DFT results

According to HSE06, rhombohedral BaGa2GeO6 in R-3 has an effective mass of electrons of 0.38 m₀.

According to LDA, N in P63/mmc (at 1 GPa) has an effective mass of electrons of 1.35 m₀.

According to LDA+U, trigonal CaCu2S2 in P-3m1 has an effective mass of electrons of 0.19 m₀.

At the GLLB-SC level, chalcopyrite LiGaTe2 shows an effective mass of electrons of 0.51 m₀.

At the LDA level, triclinic C18H10Cl2 in P-1 (pressure: 2 GPa) (remark: doubtful) shows an effective mass of electrons of 4.36 m₀.

According to r2SCAN, tetragonal BaSr2Lu2O6 in I4/mmm (cell parameters taken from BaSr2Sc2O6) has an effective mass of electrons of 1.02 m₀.

According to r2SCAN, trigonal CdZn5Se2Te4 in P3m1 (cell parameters taken from MgZn5Se2Te4) has an effective mass of electrons of 0.12 m₀.

According to mBEEF, tetragonal BeCN2 in I-42d (biaxial ε∥ = +1.5%, (001) plane) has an effective mass of electrons of 0.93 m₀.

As measured, unstrained SnO2 (P42/mnm) has an electron mass of 0.3 m_e (density-of-states). At the PBEsol level, tetragonal SnO2 in I4/m (strained +2.25% in shear between [100] and [001]) shows an effective mass of electrons of 0.30 m₀.

According to r2SCAN, YBr3 in Pmmn has an effective mass of electrons of 0.88 m₀.

At the HSE06 level, Zn4S2SeTe in Pm (-2.4% biaxial strain in the (001) plane) shows an effective mass of electrons of 0.19 m₀.

Experiment gives InSe (phase not stated) an electron mass of 0.143 m_e. According to TASK, monoclinic InSe in C2/m has an effective mass of electrons of 0.27 m₀.